ferric niobate (space group I4<sub>1</sub>md); HSE06 hybrid DFT; formation energy -2.31 eV/atom
O<sub>24</sub>Sc<sub>9</sub>Tl<sub>7</sub> (space group R-3); r2SCAN meta-GGA; formation energy -2.46 eV/atom
BeO<sub>3</sub>SrZn (space group Cc); HSE06 hybrid DFT; theoretical band gap 4.88 eV
GeHf<sub>2</sub>Ru<sub>4</sub>Sn (space group P4/mmm), (100) surface plane; r2SCAN meta-GGA; surface energy 2.19 J/m2
gadolinium zirconate (space group Ama2); r2SCAN meta-GGA (remark: the magnetic order is undecided); net magnetic moment 0.00 μB/atom
Ge<sub>3</sub>Sc<sub>4</sub> (space group I-43d), (211) surface plane; r2SCAN meta-GGA; surface energy 1.50 J/m2
GaIr<sub>2</sub> (space group P2/m), neutral iridium vacancy, under iridium-rich conditions; r2SCAN meta-GGA; formation energy 1.10 eV
hexagonal dysprosium trihydroxide; r²SCAN+rVV10, without spin-orbit coupling, over all directions; mean electron effective mass 0.59 m_e
Al<sub>7</sub>GeRu<sub>8</sub>Ta<sub>2</sub> (space group Amm2); revTPSS; density 9.52 g/cm³; states at Fermi level 0.18 per eV per atom
O<sub>7</sub>Sb<sub>2</sub>Si<sub>2</sub> (space group P-1); r2SCAN meta-GGA; formation energy -2.26 eV/atom
F<sub>6</sub>Hg<sub>2</sub>Ni (space group P-3); r²SCAN+U+rVV10; formation energy -1.84 eV/atom
Ba<sub>13</sub>Hg<sub>2</sub>Te<sub>13</sub> (space group I4/mmm); r2SCAN meta-GGA; volume 42.8 Å³/atom
Ba<sub>2</sub>KS<sub>5</sub>Sb (space group I4/mcm); r²SCAN+rVV10; theoretical least direct gap 0.95 eV
InClF2 (space group P3221); r²SCAN+rVV10; formation energy -2.33 eV/atom
GaO<sub>6</sub>SnTa (space group P4<sub>2</sub>nm); HSE06 hybrid DFT; theoretical least direct gap 3.91 eV; theoretical band gap with spin-orbit coupling 3.92 eV
BHP (space group Cm); r2SCAN meta-GGA; volume 11.4 Å³/atom
Ag<sub>2</sub>AlIn<sub>2</sub>LiMg<sub>4</sub>S<sub>10</sub> (space group C2); the study of doping limits (r²SCAN, against HSE06's band edges); p-type doping limit above the valence-band top 1.07 eV; n-type doping limit below the conduction-band bottom 0.99 eV; lower doping limit 0.99 eV
AlAu<sub>4</sub>Pd<sub>5</sub> (space group Cmmm); DFT (PBEsol); formation energy -0.30 eV/atom
Zr2ZnSi2 (space group Pmmn); r2SCAN meta-GGA; formation energy -0.63 eV/atom
AgNa<sub>3</sub>S<sub>6</sub>Sn<sub>2</sub> (space group C2/m); the study of doping limits (r²SCAN+rVV10, against HSE06's band edges); p-type doping limit above the valence-band top 0.43 eV; n-type doping limit below the conduction-band bottom 0.51 eV; higher doping limit 0.51 eV
B<sub>2</sub>Ga<sub>2</sub>KNaO<sub>7</sub> (space group P-31c); r2SCAN meta-GGA; bulk modulus 70 GPa
CaOs<sub>6</sub>Ru<sub>45</sub>W<sub>4</sub> (space group P-6m2); r2SCAN meta-GGA; net magnetic moment 0.00 μB/atom
PTc (space group Pnma); r2SCAN meta-GGA; shear modulus 117 GPa; Young's modulus 301 GPa
As<sub>2</sub>Cu<sub>5</sub>LiSe<sub>8</sub> (space group P-4); r2SCAN meta-GGA; net magnetic moment 0.00 μB/atom